First-principles data

With DFT-HSE06, we obtain for the V_{O}-S_{O} complex in monoclinic gallium oxide (charge +1, spin 1/2, on the O site with 3 Ga at a mean 1.91 Å and the O site with 3 Ga at a mean 1.91 Å, about C1 symmetry, nucleus: Ga with 5 O at 1.93 to 2.09 Å and 1 S at 2.37 Å, 4.5 Å from the atom with the most spin) (remark: this charge is never the stable one; the isotropic part lacks core polarization) a Fermi contact term for ⁶⁹Ga of 119 MHz and a dipolar hyperfine coupling T(⁶⁹Ga) (A∥ = A_iso + 2T) of 4.01 MHz. Calculations on Rh on Ga's site in wurtzite GaN (P63mc) (charge -1, spin 3/2, about C3v symmetry, nucleus: Ga with 4 N at 1.95 Å, 5.19 Å from the atom with the most spin) with DFT-HSE06 (remark: the isotropic part lacks core polarization) yield a Fermi contact term for ⁶⁹Ga of 5.10 MHz and a dipolar hyperfine coupling T(⁶⁹Ga) (A∥ = A_iso + 2T) of 0.45 MHz.